First-principles data

Compound	Symmetry	Case	Functional	Remark	Computed energy gap at the surface [eV]
KAgF4	I4/mcm	(100) surface, ending in 2 F over KAg	r²SCAN	-	2.20
olivine-type Mg$_{2}$SiS$_{4}$ (1 0 0)	-	Mg termination above 2 S	r²SCAN	-	3.04
monoclinic Rb$_{2}$ZnI$_{4}$ (0 1 0)	P2$_{1}$/m	I termination above Rb$_{2}$ZnI$_{2}$	r²SCAN+rVV10	-	3.59
zincblende Ge$_{0.5}$Si$_{0.5}$ (1 1 0)	F-43m	GeSi termination above GeSi	r²SCAN	-	0.00
sulvanite Cu3VS4	P-43m	(110) surface, ending in half a plane of Cu over S	r²SCAN	-	1.01
rhombohedral TlDyTe$_{2}$ (0001)	R-3m	a half layer of Tl termination above Te	r²SCAN+rVV10	4f levels left out	0.73
Rb2UF6	Cmcm	(010) surface plane, outermost layer 2 F, subsurface 2 Rb	r²SCAN+U	-	1.87
tetragonal BaMnAsF (1 0 0)	P4/nmm	BaMnAsF termination above BaMnAsF	r²SCAN	-	1.08
monoclinic Sr$_{2}$VN$_{3}$ (0 1 0)	C2/c	2 Sr termination above 2 N	r²SCAN	-	1.54
cubic Tm$_{2}$MgSe$_{4}$ (1 1 1)	Fd-3m	a half layer of Tm termination above Mg	r²SCAN+rVV10	4f levels left out	1.40
orthorhombic AgCrF$_{7}$ (0 1 0)	Pnma	2 F termination above AgCrF$_{3}$	r²SCAN	-	0.51
tetragonal Ba$_{2}$CuSi$_{2}$O$_{7}$ (2 0 1)	P-42$_{1}$m	O (out of SiO) termination above a half layer of O, a half layer of O, SiO, Si (out of SiO) and 2 Ba	r²SCAN	-	0.50
brannerite-type MnV2O6	C2/m	(010) surface, ending in MnV2O6 over MnV2O6	r²SCAN+U	-	1.18
monoclinic SrVHTeO$_{6}$ (1 0 -1)	P2$_{1}$/c	O termination above O (out of VO), Sr (out of SrO), O (out of SrO), Te, V (out of VO), HO and O	r²SCAN	-	3.46
BaSb2F8	C2/m	(11-1) surface, ending in F over 2 F	r²SCAN+rVV10	-	4.67
SrZr4(AsO4)6	R-3	(10-14) surface, ending in O over Zr2O2	r²SCAN	-	3.76